DFT results

RhPt2RbSe6 in P-31m, #162 was studied in r2SCAN+rVV10, where its formation enthalpy equals -0.63 eV/atom. Within r²SCAN, ZrSrGeO5 in C2/c, #15 is found to have a G-modulus of 47 GPa and a modulus of elasticity of 122 GPa. Within r²SCAN, Ta7Cs4Se14 in Pm, #6 is found to have a G-modulus of 23 GPa and a modulus of elasticity of 60 GPa. MoLaSbO6 in Pnna, #52 was studied in r²SCAN, where its K0 equals 69 GPa. Within r2SCAN+rVV10, Nb2CBi2 in R-3m, #166 is found to have a net magnetic moment μ of 0.00 μB/atom. B20 AlPt was studied in r²SCAN, where its net magnetic moment μ equals 0.00 μB/atom. PbTlHf12Ge4C6 in P-6, #174 was studied in r²SCAN, where its formation enthalpy equals -0.81 eV/atom. rock-salt MgSe in Fm-3m (carriers: holes) was studied in a model fitted to full electron-phonon transport (PBEsol, on bands fitted to HSE06's, with spin-orbit coupling), where its highest direction-averaged hole power factor (PF), modeled by a fit to full matrix elements equals 5.6 μW/(cm K²). Within HSE06, CrVO4-type indium orthophosphate is found to have a calculated bandgap energy of 4.54 eV. Measurements on it find a band gap of 4.5 eV (orthorhombic). Within r²SCAN, AlBeNiCo in F-43m, #216 is found to have a G-modulus of 101 GPa and a modulus of elasticity of 254 GPa. Al6Mg49Ca4 in P321, #150 was studied in r²SCAN, where its net magnetic moment μ equals 0.00 μB/atom. Within PBEsol, Pb2GaHf3B3 in P321, #150 is found to have a cell volume per atom of 16.2 Å³/atom. Within r2SCAN+D4, SbAsSeS2 in P21/c, #14 is found to have a calculated bandgap energy of 1.81 eV. h-BN-type zinc monoxide was studied in HSE06, where its formation enthalpy equals -1.48 eV/atom. In experiments on ZnO (zincite, P63mc), the formation enthalpy is -83.7 kcal/mol, or -1.81 eV/atom (298 K). Within r²SCAN, HfGa2Ba4TeO12 in C2/m, #12 is found to have a net magnetic moment μ of 0.00 μB/atom. Within r²SCAN, Nb8O9N7 in Pmm2 is found to have a ΔE vs. competing phases of 82 meV atom⁻¹, an E_coh per atom of 6.62 eV/atom and a DOS(EF) of 0.10 per eV per atom. ZnMgSi2N4 in Pc, #7 was studied in HSE06, where its formation enthalpy equals -1.07 eV/atom. Within r2SCAN+rVV10, Al19Ti3Zr2Sc4 (001) in P4/mmm, #123 is found to have a specific surface energy of 1.61 J m-2. Within r²SCAN, SrLa12Sn2MoO24 in P-1 is found to have a calculated bandgap energy of 0.73 eV. Within r²SCAN, Rb4Sc14Se14S7 in C2/m is found to have a K0 of 47 GPa. Within r2SCAN+D4, Ra2PO2N2H in P212121, #19 is found to have a G-modulus of 38 GPa and a modulus of elasticity of 97 GPa. Within r²SCAN, Co13Mn8Sb8 in I-4m2, #119 is found to have a formation enthalpy of -0.15 eV/atom. Within r²SCAN, HfGe in Fm-3m, #225 is found to have a K0 of 122 GPa. Pd4CsSe2Cl4 in P-42m, #111 was studied in r²SCAN, where its cell volume per atom equals 26.4 Å³/atom. ZnK2Si4 (100) in P-4m2, #115 (another cut) was studied in r²SCAN (remark: may be polar), where its specific surface energy equals 0.29 J m-2. Within r²SCAN, LiRbO in Pnma, #62 is found to have a K0 of 35 GPa. Within r²SCAN, Sr3As2S6 in P21/c, #14 is found to have an electron effective mass for density of states calculations of 1.09 m0, a m*_DOS,h of 3.35 m0, a closest approach in energy of the next band to the lowest conduction band in the vicinity of the CBM of 0.18 eV, an electron effective mass in the lightest direction of 0.68 m0, an effective electron mass mn* in the direction of largest mass of 2.37 m0 and an energy separation between the CBM and the opposite-spin conduction band edge of 0.00 eV. Within r²SCAN, Nb4O11 in C2, #5 is found to have a cell volume per atom of 11.7 Å³/atom. Within r2SCAN+rVV10, Pb6S5 (021) in C2/m, #12 is found to have a specific surface energy of 0.43 J m-2. Within r2SCAN+rVV10, MgZnAs2 in P21/c is found to have a G-modulus of 33 GPa and a modulus of elasticity of 84 GPa. Al2Mg2NaSbTe4 in C2, #5 was studied in HSE06, where its calculated minimum vertical gap between the valence and conduction bands equals 2.82 eV and its calculated band gap in the presence of spin-orbit coupling equals 2.60 eV. Within DD-r2SCANH with spin-orbit coupling, WO3 (tungstia) in P6mm, #183 is found to have a calculated bandgap energy of 4.12 eV. In experiments on WO3 (monoclinic), the band gap is 2.6 eV (approximate value).